Computed values

DFT-r2SCAN gives triclinic Zr$_3$SnO$_8$ (zirconium tin oxide) (space group P1) a hole self-trapping energy of 0.665 eV and a depth of the self-trapped hole's level of 1.76 eV.
DFT-HSE06 gives Tl2ZnGeTe4 (space group I-42m) a theoretical band gap of 0.92 eV.